{"compound": "HfNi₂Si₂", "space_group": "I4/mmm", "system": "under biaxial strain of +3% in the (100) plane", "method": "PBEsol", "calculated E_g [eV]": 0.0}
{"compound": "CHf₂N₄Nb₃", "space_group": "Cm", "method": "PBEsol", "calculated E_g [eV]": 0.0}
{"compound": "Fe₂O₆SnSr", "space_group": "P4/mmm", "method": "PBE", "calculated E_g [eV]": 0.0}
{"compound": "MgZnO2", "space_group": "R-3m", "method": "PBE0", "calculated E_g [eV]": 4.8, "experiment": "Mg0.5Zn0.5O (alloy): band gap = 4.5 eV (film, metastable solid solution)"}